Relaxed structures from a DFT study of these cases:
- a Si dangling bond (backed by three Si, a centre of the Pb family) with N in place of the Si near the interface of SiO2 on Si(110)
- a Si dangling bond (backed by three Si, a centre of the Pb family) near the interface of SiO2 on Si(110)

They can include metastable forms and reference structures, such as a clean host or a free molecule. Learned potentials proposed many of the starting structures, and made any amorphous part.

A periodic cell (H5NO73Si151, charge -2), relaxed in r2SCAN:
230
Lattice="10.8886 0 0 0 11.5491 0 -0.1241 0.8352 31.0585" pbc="T T T"
Si 1.565 4.099 0.562
Si 1.446 8.267 0.643
N 1.895 9.867 0.586
Si 1.499 11.481 0.576
Si 7.904 2.152 0.653
Si 7.942 6.081 0.665
Si 2.829 6.221 0.689
Si 2.869 2.018 0.763
Si 8.073 9.923 0.833
Si 6.612 0.188 0.853
Si 6.653 4.129 0.874
Si 6.681 8.048 0.893
Si 9.518 2.184 2.436
Si 0.026 4.114 2.426
Si 0.018 0.266 2.464
Si 9.535 6.052 2.454
Si -0.003 7.984 2.525
Si 3.981 9.895 2.643
Si 4.073 6.08 2.689
Si 9.526 9.909 2.659
Si 5.345 0.209 2.802
Si 4.051 2.17 2.772
Si 5.356 4.119 2.788
Si 5.375 8.04 2.815
Si 1.294 0.262 4.482
Si 8.207 2.204 4.461
Si 1.298 4.128 4.464
Si 8.203 6.033 4.463
Si 2.648 6.06 4.543
Si 1.297 7.985 4.508
Si 2.674 9.898 4.544
Si 6.835 0.293 4.583
Si 2.632 2.191 4.599
Si 6.835 4.117 4.585
Si 6.84 7.952 4.604
Si 8.161 9.901 4.576
Si -0.017 0.27 6.442
Si 9.526 2.203 6.419
Si -0.011 4.126 6.433
Si 4.058 6.046 6.449
Si 9.521 6.044 6.428
Si 5.417 0.271 6.465
Si 4.053 2.201 6.479
Si 5.43 4.122 6.477
Si -0.019 7.973 6.459
Si 5.424 7.972 6.483
Si 4.043 9.892 6.45
Si 9.514 9.898 6.488
Si 8.143 2.197 8.342
Si 1.357 0.264 8.371
Si 6.771 0.275 8.39
Si 2.71 2.197 8.405
Si 1.356 4.126 8.359
Si 6.782 4.124 8.397
Si 2.719 6.051 8.383
Si 8.14 6.053 8.35
Si 1.353 7.973 8.381
Si 6.771 7.975 8.412
Si 2.726 9.89 8.409
Si 8.137 9.898 8.397
Si 4.066 2.197 10.327
Si 9.511 2.193 10.266
Si -0.023 4.126 10.275
Si 5.427 4.124 10.325
Si 4.073 6.055 10.308
Si 9.508 6.054 10.273
Si -0.008 7.972 10.308
Si 9.517 9.894 10.306
Si -0.011 11.817 10.293
Si 5.428 11.823 10.325
Si 5.428 7.981 10.35
Si 4.063 9.904 10.351
Si 2.69 2.197 12.234
Si 8.156 2.193 12.196
Si 1.338 4.132 12.203
Si 6.797 4.124 12.238
Si 2.71 6.053 12.226
Si 8.156 6.053 12.206
Si 8.172 9.893 12.238
Si 1.338 11.815 12.232
Si 6.8 11.809 12.234
Si 1.346 7.979 12.254
Si 6.794 7.984 12.277
Si 2.713 9.902 12.281
Si 4.079 2.18 14.128
Si 9.533 2.192 14.099
Si -0.014 4.122 14.129
Si 4.092 6.067 14.136
Si 9.512 6.059 14.126
Si 5.428 11.816 14.15
Si 5.421 4.111 14.154
Si -0.005 7.974 14.195
Si 5.428 7.992 14.216
Si 4.044 9.899 14.237
Si 9.512 9.889 14.174
Si -0.008 11.814 14.166
Si 8.22 2.198 16.03
Si 1.472 4.103 15.963
Si 2.731 6.064 16.036
Si 8.088 6.051 15.995
Si 2.785 2.161 16.075
Si 6.796 4.094 16.062
Si 8.091 9.904 16.06
Si 1.337 11.844 16.11
Si 6.791 11.851 16.064
Si 1.314 7.966 16.164
Si 6.717 7.986 16.2
Si 2.686 9.894 16.198
Si 9.513 5.934 17.815
Si 9.643 2.325 17.929
Si 0.186 4.187 17.861
Si 4.135 2.18 18.02
Si 5.471 4.109 18.02
Si 4.042 5.983 17.974
Si 10.693 7.959 18.012
Si 9.43 9.96 17.961
Si -0.035 11.819 18.04
Si 5.47 11.793 18.01
Si 5.295 7.939 18.165
Si 3.997 9.976 18.182
O 8.604 2.756 19.147
O 8.61 5.512 19.144
H 3.236 2.191 19.215
O 1.003 4.332 19.309
O 3.104 5.94 19.33
O 6.442 11.705 19.345
O 6.385 4.133 19.409
O 8.552 10.088 19.364
O 0.869 11.609 19.407
O 6.104 7.66 19.602
O 3.151 10.297 19.582
Si 7.972 4.136 19.72
Si 1.907 5.33 20.216
Si 0.285 7.923 20.296
Si 7.447 10.841 20.263
Si 1.772 10.665 20.368
O 1.038 6.564 20.797
O 1.067 9.267 20.765
H 9.852 7.946 20.951
Si 6.121 8.177 21.127
O 6.677 9.697 21.112
O 8.312 4.118 21.277
O 8.105 11.882 21.313
O 2.503 4.515 21.468
O 1.939 11.47 21.749
O 4.639 8.217 21.795
O 6.99 7.194 22.1
O 3.096 2.103 22.375
O 4.96 3.973 22.357
Si 3.363 3.691 22.53
Si 8.745 4.596 22.738
Si 7.715 0.828 22.804
O 6.62 2.008 22.793
O 9.2 6.157 22.81
Si 2.084 0.983 22.956
O 9.98 3.718 23.265
Si 8.108 7.261 23.293
Si 6.093 3.411 23.387
Si 4.456 8.337 23.403
O 0.717 1.696 23.452
O 8.427 8.855 23.452
O 9.044 1.276 23.577
O 7.378 4.374 23.6
O 7.031 11.157 23.579
O 3.217 9.286 23.763
Si 10.218 2.292 24.001
O 4.133 6.863 24.008
O 5.835 8.919 24.041
O 2.949 4.059 24.059
Si 7.244 9.704 24.21
O 2.698 11.775 24.25
O 0.792 10.079 24.591
O 5.352 3.272 24.828
O 7.826 6.833 24.848
H 0.35 9.244 24.755
Si 2.39 10.265 24.759
Si 3.906 3.797 25.356
Si 3.608 6.697 25.541
O 10.12 2.531 25.602
O 2 6.935 25.603
O 7.628 9.912 25.762
O 10.284 7.139 25.903
O 9.074 4.87 26.145
O 4.016 5.234 26.101
Si 8.805 6.463 26.097
O 3.275 2.675 26.304
O 2.861 10.02 26.286
H 6.75 12.249 26.302
O 4.351 7.849 26.379
Si 0.808 6.986 26.7
Si 9.461 3.43 26.787
Si 6.802 10.874 26.798
O 5.318 10.284 26.9
Si 4.077 9.292 27.072
O 8.115 2.798 27.43
O 8.128 7.028 27.443
O 1.346 1.335 27.527
O 0.888 5.679 27.608
Si 2.65 2.257 27.73
O 1.022 8.231 27.675
O 10.469 3.567 28.045
O 7.484 10.816 28.254
O 9.855 12.005 28.352
O 2.195 3.608 28.5
O 9.702 9.397 28.498
O 3.734 1.431 28.602
Si 0.814 4.438 28.628
O 3.876 8.955 28.633
O 7.294 4.95 28.677
O 1.144 10.589 28.681
Si 0.555 12.089 28.7
Si 7.412 3.353 28.791
Si 7.385 6.548 28.8
Si 0.394 9.172 28.82
O 5.907 2.789 28.854
O 5.897 7.189 28.867
Si 8.947 10.772 28.91
Si 4.787 1.993 29.704
Si 4.755 8.044 29.659
O 0.746 1.232 30.146
O 8.276 2.946 30.106
O 8.275 6.945 30.101
O 0.607 4.893 30.157
O 0.559 8.581 30.301
O 3.745 7.05 30.433
O 8.859 10.856 30.51
O 5.517 0.834 30.556
O 3.981 2.968 30.701
O 5.512 9.039 30.67
H 5.582 5.02 30.786

A periodic cell (H5NO73Si151, charge -1, net moment 1 μB), relaxed in r2SCAN:
230
Lattice="10.8886 0 0 0 11.5491 0 -0.1241 0.8352 31.0585" pbc="T T T"
Si 1.551 4.134 0.511
Si 7.93 2.16 0.644
Si 7.957 6.11 0.656
Si 2.893 6.182 0.725
Si 6.624 0.202 0.84
Si 2.921 2.095 0.764
Si 1.725 11.479 0.773
Si 6.681 4.145 0.858
Si 6.664 8.062 0.877
Si 1.677 8.296 0.903
Si 8.069 9.926 0.881
N 2.514 9.891 1.179
Si 9.539 2.185 2.408
Si 0.032 4.129 2.403
Si 9.553 6.082 2.427
Si 0.04 0.253 2.484
Si 3.743 9.907 2.528
Si 0.02 8.02 2.589
Si 5.232 0.224 2.693
Si 4.076 6.048 2.727
Si 5.269 8.065 2.724
Si 9.522 9.921 2.694
Si 4.036 2.238 2.792
Si 5.404 4.132 2.788
Si 8.161 2.171 4.406
Si 8.16 6.087 4.415
Si 1.267 0.289 4.525
Si 6.732 0.26 4.53
Si 1.268 4.139 4.461
Si 2.613 2.215 4.617
Si 6.849 4.127 4.587
Si 2.631 6.058 4.568
Si 1.275 7.983 4.582
Si 6.751 8.01 4.559
Si 2.614 9.912 4.574
Si 8.125 9.916 4.584
Si 9.456 2.192 6.398
Si 10.798 4.132 6.394
Si 9.45 6.071 6.409
Si 5.391 0.284 6.47
Si 10.819 0.281 6.461
Si 4.032 2.215 6.492
Si 5.423 4.122 6.475
Si 4.038 6.039 6.464
Si 5.393 7.968 6.482
Si 10.815 7.975 6.496
Si 4.04 9.905 6.457
Si 9.467 9.909 6.507
Si 8.105 2.196 8.341
Si 1.29 4.122 8.334
Si 8.1 6.049 8.348
Si 1.313 0.271 8.376
Si 6.742 0.275 8.396
Si 2.664 2.201 8.397
Si 6.748 4.122 8.408
Si 2.671 6.035 8.378
Si 1.315 7.966 8.398
Si 6.739 7.971 8.413
Si 2.675 9.892 8.386
Si 8.098 9.895 8.411
Si 4.018 2.193 10.323
Si 9.473 2.186 10.265
Si 5.38 4.112 10.323
Si 10.822 4.115 10.265
Si 4.025 6.039 10.309
Si 9.47 6.046 10.268
Si 5.379 7.963 10.337
Si 10.837 7.961 10.319
Si 4.024 9.889 10.327
Si 9.478 9.885 10.316
Si 5.376 11.815 10.311
Si 10.832 11.808 10.295
Si 2.646 2.181 12.229
Si 8.11 2.175 12.186
Si 1.294 4.116 12.197
Si 6.753 4.109 12.234
Si 2.663 6.033 12.224
Si 8.111 6.035 12.195
Si 8.121 9.876 12.234
Si 1.296 11.8 12.231
Si 6.751 11.797 12.224
Si 1.3 7.96 12.258
Si 6.747 7.966 12.265
Si 2.665 9.88 12.26
Si 4.038 2.16 14.123
Si 9.488 2.17 14.091
Si 5.378 4.089 14.149
Si 10.827 4.101 14.121
Si 4.048 6.043 14.13
Si 9.465 6.036 14.116
Si 5.385 11.797 14.143
Si -0.058 7.952 14.191
Si 5.38 7.968 14.2
Si 4.005 9.88 14.216
Si 9.463 9.869 14.171
Si -0.057 11.79 14.161
Si 8.179 2.177 16.024
Si 1.426 4.082 15.957
Si 2.688 6.041 16.031
Si 8.043 6.027 15.987
Si 2.741 2.14 16.065
Si 6.75 4.07 16.059
Si 8.047 9.883 16.056
Si 1.296 11.823 16.099
Si 6.75 11.831 16.058
Si 1.27 7.944 16.157
Si 6.674 7.964 16.181
Si 2.644 9.872 16.174
Si 9.471 5.919 17.812
Si 9.606 2.309 17.924
Si 0.146 4.174 17.862
Si 4.088 2.157 18.013
Si 5.427 4.084 18.019
Si 4.009 5.966 17.97
Si 10.652 7.944 18.008
Si 9.393 9.949 17.954
Si -0.071 11.803 18.031
Si 5.431 11.775 18.006
Si 5.273 7.917 18.154
Si 3.967 9.95 18.163
O 8.562 2.732 19.14
O 8.564 5.491 19.136
H 3.183 2.164 19.204
O 0.971 4.325 19.307
O 3.067 5.938 19.323
O 6.402 11.692 19.343
O 6.343 4.106 19.408
O 8.529 10.096 19.364
O 0.834 11.596 19.4
O 6.117 7.658 19.576
O 3.103 10.261 19.554
Si 7.931 4.113 19.713
Si 1.875 5.325 20.212
Si 0.255 7.917 20.291
Si 7.421 10.846 20.262
Si 1.742 10.652 20.355
O 1.008 6.559 20.797
O 1.026 9.265 20.775
H 9.817 7.938 20.939
Si 6.138 8.162 21.104
O 6.671 9.69 21.117
O 8.28 4.097 21.271
O 8.07 11.895 21.313
O 2.486 4.517 21.464
O 1.943 11.47 21.73
O 4.653 8.181 21.768
O 7.01 7.187 22.089
O 3.095 2.113 22.377
O 4.953 3.989 22.365
Si 3.355 3.702 22.525
Si 8.738 4.593 22.716
Si 7.704 0.839 22.808
O 6.61 2.022 22.824
O 9.22 6.148 22.773
Si 2.085 0.983 22.937
O 9.974 3.717 23.251
Si 8.148 7.266 23.263
O 0.714 1.687 23.437
Si 6.089 3.435 23.395
Si 4.477 8.336 23.368
O 8.448 8.865 23.407
O 9.038 1.281 23.582
O 7.379 4.397 23.603
O 7.033 11.166 23.595
O 3.241 9.299 23.706
Si 10.221 2.294 23.984
O 4.137 6.879 24.009
O 5.854 8.914 24.015
O 2.94 4.079 24.058
Si 7.264 9.699 24.181
O 2.7 11.782 24.238
H 0.456 9.156 24.646
O 0.839 10.035 24.65
Si 2.439 10.26 24.734
O 5.349 3.315 24.842
O 7.929 6.86 24.841
Si 3.899 3.842 25.351
O 10.152 2.546 25.593
Si 3.669 6.754 25.558
O 2.081 7.108 25.694
O 7.668 9.87 25.736
O 10.362 7.196 26.007
O 4.007 5.273 26.11
Si 8.876 6.503 26.112
O 9.151 4.909 26.183
O 2.983 10.021 26.241
O 3.264 2.736 26.324
H 6.893 12.234 26.334
O 4.504 7.87 26.363
Si 9.514 3.444 26.782
Si 0.887 6.959 26.775
Si 6.92 10.85 26.805
O 5.42 10.313 26.987
Si 4.183 9.306 27.051
O 8.16 2.816 27.424
O 1.02 5.506 27.425
O 8.149 7.066 27.439
O 1.408 1.35 27.61
Si 2.711 2.276 27.755
O 1.079 7.947 28.028
O 10.505 3.535 28.069
O 7.652 10.757 28.238
O 1.307 10.49 28.43
O 10.01 11.958 28.508
O 3.82 1.44 28.584
O 2.24 3.566 28.618
Si 0.865 4.416 28.592
O 3.902 8.935 28.601
O 7.404 4.972 28.716
O 9.845 9.345 28.67
Si 0.728 11.962 28.726
Si 7.474 3.373 28.788
Si 7.429 6.573 28.797
O 5.952 2.856 28.86
O 5.916 7.154 28.879
Si 0.548 9.161 28.919
Si 9.058 10.729 28.992
Si 4.785 8.046 29.634
Si 4.858 2.011 29.685
O 8.315 2.921 30.107
O 0.634 4.989 30.088
O 8.298 7.015 30.102
O 1.046 12.322 30.278
O 5.596 0.834 30.502
O 3.769 7.088 30.455
O 0.807 9.048 30.503
O 5.548 9.069 30.617
O 8.865 10.846 30.577
O 4.042 2.945 30.722
H 5.602 5.037 30.778

A periodic cell (H5NO73Si151), relaxed in r2SCAN:
230
Lattice="10.8886 0 0 0 11.5491 0 -0.1241 0.8352 31.0585" pbc="T T T"
Si 1.533 4.12 0.495
Si 7.909 2.142 0.627
Si 7.933 6.092 0.643
Si 2.904 2.079 0.745
Si 2.875 6.168 0.707
Si 6.606 0.181 0.821
Si 6.659 4.125 0.842
Si 1.708 11.463 0.754
Si 6.644 8.045 0.861
Si 1.658 8.28 0.882
Si 8.052 9.907 0.863
N 2.494 9.874 1.171
Si 9.518 2.165 2.393
Si 0.011 4.11 2.388
Si 9.531 6.061 2.413
Si 0.019 0.233 2.471
Si 3.721 9.889 2.514
Si 0.001 8 2.573
Si 5.214 0.205 2.678
Si 4.054 6.029 2.714
Si 5.247 8.046 2.709
Si 9.502 9.9 2.679
Si 4.015 2.217 2.776
Si 5.381 4.113 2.772
Si 8.142 2.156 4.394
Si 1.248 4.121 4.446
Si 8.142 6.072 4.402
Si 6.715 0.242 4.514
Si 1.247 0.27 4.511
Si 6.732 7.995 4.543
Si 2.593 2.197 4.603
Si 6.83 4.112 4.567
Si 2.613 6.039 4.556
Si 1.257 7.963 4.567
Si 2.594 9.894 4.563
Si 8.11 9.899 4.572
Si 9.438 2.18 6.387
Si 10.784 4.123 6.384
Si 4.023 6.03 6.449
Si 9.434 6.06 6.397
Si 4.025 9.895 6.443
Si 5.38 0.278 6.456
Si 10.805 0.273 6.451
Si 4.019 2.207 6.474
Si 5.412 4.117 6.463
Si 5.382 7.962 6.471
Si 10.802 7.966 6.485
Si 9.453 9.897 6.495
Si 8.096 2.196 8.336
Si 1.28 4.122 8.323
Si 8.091 6.049 8.344
Si 1.305 0.273 8.363
Si 6.733 0.274 8.383
Si 2.658 2.206 8.388
Si 6.738 4.12 8.398
Si 2.663 6.036 8.371
Si 1.307 7.966 8.386
Si 6.73 7.97 8.402
Si 2.667 9.895 8.379
Si 8.089 9.896 8.404
Si 4.014 2.202 10.314
Si 9.469 2.195 10.258
Si 5.381 4.124 10.32
Si 10.824 4.127 10.262
Si 4.019 6.046 10.302
Si 9.466 6.054 10.264
Si 5.38 7.973 10.333
Si 10.839 7.972 10.315
Si 4.019 9.897 10.319
Si 9.475 9.894 10.307
Si 5.376 11.824 10.308
Si 10.834 11.82 10.292
Si 2.648 2.2 12.228
Si 8.111 2.195 12.187
Si 1.297 4.133 12.194
Si 6.756 4.127 12.23
Si 2.666 6.053 12.224
Si 8.115 6.056 12.196
Si 8.126 9.898 12.232
Si 1.299 11.817 12.228
Si 6.754 11.813 12.219
Si 1.304 7.978 12.255
Si 6.752 7.985 12.26
Si 2.668 9.901 12.259
Si 4.043 2.187 14.122
Si 9.493 2.195 14.091
Si -0.053 4.127 14.122
Si 4.056 6.071 14.129
Si 9.472 6.063 14.118
Si 5.393 11.825 14.142
Si 5.387 4.116 14.151
Si -0.047 7.979 14.193
Si 5.391 7.997 14.199
Si 4.012 9.906 14.212
Si 9.471 9.895 14.169
Si -0.048 11.818 14.161
Si 8.188 2.205 16.026
Si 1.436 4.112 15.957
Si 2.697 6.071 16.031
Si 8.053 6.056 15.991
Si 2.75 2.17 16.068
Si 6.76 4.099 16.061
Si 8.056 9.912 16.056
Si 1.306 11.852 16.101
Si 6.759 11.86 16.057
Si 1.279 7.972 16.159
Si 6.685 7.993 16.181
Si 2.653 9.901 16.174
Si 9.481 5.946 17.816
Si 9.616 2.335 17.927
Si 0.156 4.201 17.863
Si 4.099 2.185 18.017
Si 5.435 4.114 18.023
Si 4.016 5.995 17.972
Si 10.662 7.971 18.012
Si 9.402 9.973 17.957
Si -0.062 11.829 18.036
Si 5.441 11.802 18.008
Si 5.281 7.944 18.157
Si 3.978 9.976 18.164
O 8.566 2.761 19.132
O 8.573 5.517 19.136
H 3.19 2.191 19.203
O 0.985 4.348 19.3
O 3.07 5.969 19.318
O 6.414 11.715 19.338
O 6.351 4.137 19.406
O 8.534 10.117 19.359
O 0.846 11.617 19.397
O 3.114 10.287 19.548
O 6.124 7.677 19.571
Si 7.939 4.14 19.718
Si 1.886 5.347 20.215
Si 0.263 7.937 20.299
Si 7.427 10.864 20.264
Si 1.752 10.674 20.357
O 1.012 6.576 20.796
O 1.04 9.283 20.768
H 9.823 7.962 20.938
Si 6.141 8.178 21.105
O 6.671 9.707 21.107
O 8.291 4.116 21.272
O 8.076 11.911 21.311
O 2.501 4.534 21.457
O 1.952 11.488 21.729
O 4.653 8.193 21.76
O 7.016 7.202 22.081
O 3.102 2.128 22.371
O 4.961 4.002 22.364
Si 3.363 3.716 22.524
Si 8.745 4.606 22.723
Si 7.708 0.851 22.81
O 6.615 2.032 22.823
O 9.223 6.162 22.777
Si 2.094 0.999 22.939
O 9.98 3.728 23.253
Si 8.146 7.277 23.264
O 0.722 1.702 23.435
Si 6.093 3.445 23.397
Si 4.472 8.345 23.362
O 8.447 8.876 23.413
O 9.046 1.289 23.577
O 7.383 4.405 23.604
O 7.037 11.175 23.592
O 3.236 9.308 23.698
Si 10.227 2.302 23.982
O 4.131 6.887 23.999
O 5.85 8.924 24.006
O 2.941 4.091 24.053
Si 7.259 9.709 24.182
O 2.708 11.793 24.237
H 0.446 9.179 24.622
O 0.834 10.056 24.631
Si 2.434 10.271 24.725
O 5.348 3.321 24.842
O 7.915 6.864 24.839
Si 3.897 3.849 25.349
Si 3.663 6.758 25.548
O 10.154 2.548 25.591
O 2.074 7.106 25.685
O 7.649 9.877 25.741
O 10.351 7.189 26
O 4.006 5.281 26.107
Si 8.864 6.5 26.105
O 9.135 4.905 26.176
O 2.967 10.023 26.236
O 3.255 2.744 26.319
H 6.871 12.24 26.34
O 4.496 7.878 26.352
Si 9.502 3.442 26.774
Si 0.878 6.95 26.762
Si 6.898 10.856 26.808
Si 4.165 9.308 27.044
O 5.4 10.318 26.999
O 8.148 2.808 27.412
O 1.014 5.496 27.412
O 8.138 7.057 27.435
O 1.393 1.344 27.596
Si 2.696 2.272 27.742
O 1.064 7.934 28.022
O 10.487 3.534 28.067
O 7.631 10.761 28.243
O 1.292 10.481 28.421
O 9.995 11.953 28.502
O 3.801 1.43 28.571
O 2.223 3.553 28.619
Si 0.852 4.41 28.58
O 3.879 8.922 28.593
O 7.387 4.96 28.716
O 9.827 9.339 28.656
Si 0.714 11.954 28.708
Si 7.462 3.36 28.774
Si 7.414 6.561 28.786
O 5.941 2.839 28.854
O 5.901 7.141 28.874
Si 0.529 9.151 28.902
Si 9.044 10.723 28.982
Si 4.765 8.032 29.618
Si 4.842 1.994 29.669
O 8.301 2.905 30.098
O 0.619 4.985 30.078
O 8.281 7.001 30.097
O 1.032 12.31 30.265
O 3.754 7.07 30.445
O 0.784 9.035 30.49
O 5.573 12.362 30.491
O 5.522 9.055 30.61
O 8.86 10.832 30.572
O 4.031 2.925 30.716
H 5.576 5.019 30.767

A periodic cell (H5NO73Si151, charge +1, net moment 1 μB), relaxed in r2SCAN:
230
Lattice="10.8886 0 0 0 11.5491 0 -0.1241 0.8352 31.0585" pbc="T T T"
Si 1.535 4.116 0.49
Si 7.912 2.137 0.623
Si 7.934 6.088 0.641
Si 2.91 2.075 0.741
Si 2.879 6.16 0.707
Si 1.716 11.462 0.746
Si 6.603 0.178 0.821
Si 6.658 4.123 0.839
Si 6.642 8.045 0.86
Si 1.661 8.277 0.881
Si 8.056 9.905 0.86
N 2.494 9.87 1.182
Si 9.518 2.165 2.391
Si 0.015 4.106 2.387
Si 9.53 6.06 2.415
Si 0.024 0.229 2.47
Si 3.722 9.89 2.516
Si 0.003 7.995 2.577
Si 5.216 0.204 2.68
Si 4.057 6.032 2.716
Si 5.255 8.043 2.717
Si 9.504 9.902 2.678
Si 4.016 2.219 2.778
Si 5.387 4.108 2.772
Si 8.147 2.15 4.392
Si 1.25 4.122 4.443
Si 8.15 6.068 4.407
Si 6.716 0.242 4.513
Si 1.251 0.274 4.507
Si 6.735 7.996 4.55
Si 2.601 2.194 4.607
Si 6.831 4.115 4.571
Si 2.621 6.032 4.56
Si 1.257 7.963 4.569
Si 2.597 9.888 4.573
Si 8.116 9.895 4.575
Si 9.443 2.182 6.384
Si 10.794 4.116 6.388
Si 9.439 6.059 6.401
Si 4.028 9.896 6.45
Si 5.389 0.272 6.461
Si 10.815 0.264 6.454
Si 4.023 2.207 6.48
Si 5.421 4.111 6.469
Si 4.027 6.032 6.457
Si 5.389 7.957 6.48
Si 10.81 7.959 6.495
Si 9.457 9.898 6.497
Si 8.109 2.187 8.341
Si 1.285 4.121 8.329
Si 1.31 0.275 8.369
Si 6.739 0.273 8.388
Si 2.669 2.199 8.397
Si 6.746 4.12 8.404
Si 2.672 6.03 8.381
Si 8.103 6.041 8.352
Si 1.311 7.967 8.396
Si 6.736 7.969 8.41
Si 2.675 9.889 8.39
Si 8.1 9.888 8.413
Si 4.022 2.199 10.323
Si 9.475 2.194 10.266
Si 5.394 4.114 10.33
Si 10.835 4.119 10.272
Si 4.027 6.044 10.312
Si 9.473 6.052 10.274
Si -0.04 7.965 10.33
Si 5.392 7.965 10.345
Si 4.026 9.896 10.33
Si 9.481 9.894 10.318
Si 5.389 11.816 10.319
Si 10.845 11.812 10.303
Si 2.661 2.191 12.24
Si 8.122 2.187 12.198
Si 1.306 4.129 12.204
Si 6.765 4.124 12.243
Si 2.678 6.044 12.236
Si 8.126 6.048 12.207
Si 8.136 9.89 12.247
Si 1.307 11.814 12.239
Si 6.762 11.811 12.232
Si 1.312 7.974 12.268
Si 6.76 7.982 12.273
Si 2.68 9.892 12.273
Si 4.052 2.183 14.135
Si 9.502 2.191 14.102
Si -0.041 4.118 14.134
Si 4.066 6.066 14.141
Si 9.482 6.057 14.129
Si 5.398 4.108 14.165
Si -0.036 7.97 14.208
Si 5.403 7.988 14.213
Si 4.02 9.901 14.228
Si 9.48 9.89 14.183
Si -0.037 11.81 14.175
Si 5.403 11.817 14.158
Si 8.199 2.198 16.038
Si 1.445 4.107 15.969
Si 8.063 6.047 16.001
Si 2.708 6.063 16.043
Si 2.761 2.162 16.082
Si 6.768 4.093 16.076
Si 8.068 9.903 16.07
Si 1.315 11.846 16.113
Si 6.77 11.854 16.069
Si 1.287 7.966 16.176
Si 6.695 7.987 16.195
Si 2.663 9.893 16.189
Si 9.49 5.941 17.829
Si 9.625 2.329 17.942
Si 0.166 4.194 17.878
Si 4.107 2.178 18.031
Si 5.443 4.107 18.042
Si 4.024 5.99 17.986
Si 10.672 7.963 18.029
Si 9.412 9.966 17.973
Si 5.453 11.795 18.022
Si -0.052 11.822 18.051
Si 5.292 7.936 18.172
Si 3.989 9.97 18.179
O 8.569 2.756 19.137
O 8.576 5.511 19.139
H 3.193 2.176 19.213
O 0.996 4.343 19.31
O 3.071 5.971 19.323
O 6.43 11.711 19.343
O 6.359 4.132 19.42
O 8.541 10.108 19.369
O 0.86 11.61 19.403
O 6.135 7.671 19.581
O 3.124 10.282 19.558
Si 7.948 4.135 19.732
Si 1.895 5.342 20.229
Si 0.272 7.933 20.319
Si 7.437 10.859 20.278
Si 1.765 10.67 20.372
O 1.016 6.569 20.809
O 1.052 9.278 20.777
H 9.829 7.962 20.952
Si 6.146 8.172 21.117
O 6.674 9.703 21.114
O 8.311 4.113 21.28
O 8.088 11.906 21.319
O 2.517 4.529 21.463
O 1.964 11.488 21.737
O 4.656 8.188 21.764
O 7.022 7.196 22.089
O 3.118 2.125 22.377
O 4.975 4.002 22.372
Si 3.379 3.712 22.533
Si 8.759 4.606 22.735
Si 7.721 0.85 22.819
O 6.629 2.032 22.826
O 9.232 6.163 22.785
Si 2.109 1 22.948
O 9.996 3.731 23.264
Si 8.152 7.275 23.273
O 0.737 1.704 23.441
Si 6.106 3.443 23.405
Si 4.473 8.343 23.367
O 8.449 8.873 23.421
O 9.06 1.29 23.58
O 7.397 4.404 23.611
O 7.048 11.177 23.601
O 3.234 9.302 23.699
Si 10.241 2.302 23.988
O 4.139 6.884 24.005
O 5.85 8.928 24.006
O 2.954 4.088 24.061
Si 7.262 9.708 24.189
O 2.72 11.79 24.244
H 0.441 9.187 24.619
O 0.835 10.062 24.636
Si 2.436 10.268 24.728
O 5.361 3.318 24.85
O 7.92 6.861 24.846
Si 3.912 3.849 25.355
O 10.165 2.543 25.598
Si 3.674 6.756 25.555
O 2.085 7.104 25.695
O 7.645 9.872 25.751
O 10.359 7.184 26.005
O 4.02 5.279 26.115
Si 8.872 6.496 26.109
O 9.141 4.901 26.184
O 2.968 10.017 26.239
O 3.268 2.745 26.327
H 6.87 12.24 26.345
O 4.508 7.876 26.359
Si 9.509 3.438 26.776
Si 0.886 6.943 26.765
Si 6.896 10.855 26.813
Si 4.168 9.305 27.047
O 5.399 10.32 27.017
O 8.153 2.805 27.415
O 1.024 5.488 27.415
O 8.146 7.053 27.441
O 1.401 1.338 27.593
Si 2.702 2.267 27.743
O 1.063 7.923 28.032
O 10.489 3.528 28.074
O 7.631 10.763 28.25
O 1.294 10.474 28.425
O 9.999 11.952 28.503
O 3.802 1.422 28.578
O 2.225 3.541 28.632
Si 0.856 4.402 28.579
O 3.876 8.915 28.597
O 7.391 4.957 28.733
O 9.826 9.336 28.669
Si 0.718 11.948 28.701
Si 7.468 3.357 28.774
Si 7.419 6.558 28.787
O 5.949 2.832 28.863
O 5.907 7.14 28.885
Si 0.529 9.144 28.902
Si 9.045 10.725 28.981
Si 4.765 8.029 29.617
Si 4.846 1.987 29.668
O 8.306 2.902 30.101
O 0.623 4.981 30.08
O 8.285 7.003 30.102
O 1.039 12.304 30.263
O 3.757 7.065 30.451
O 0.789 9.03 30.494
O 5.572 12.353 30.497
O 5.513 9.052 30.619
O 8.863 10.841 30.575
O 4.042 2.92 30.724
H 5.57 5.012 30.77
